{"formula": "Fe3 Ge2 Hf3 Pb1", "sg": "P-62m", "xc": "SevenNet-0 (machine-learned potential)", "remark": "doubtful: the cell and its end members may not have kept one structure", "energy of mixing from HfFeGe and HfFePb in the P-62m structure [meV/atom]": 8.505}